At the PBEsol on HSE06 geometries level, the Ga(Si)-F(C) associate in 4H-silicon carbide (4H polytype, charge +1, spin 1/2, on the hexagonal site of Si and the quasi-cubic site of C, about C1 symmetry, nucleus: Si with 4 C at 1.88 to 1.89 Å, 2.91 Å from the atom with the most spin) (remark: this charge is never the stable one; the isotropic part lacks core polarization) shows an isotropic part of the ²⁹Si hyperfine tensor of -29.0 MHz and a ²⁹Si dipolar hyperfine coupling T (A∥ = a_iso + 2T) of -1.68 MHz.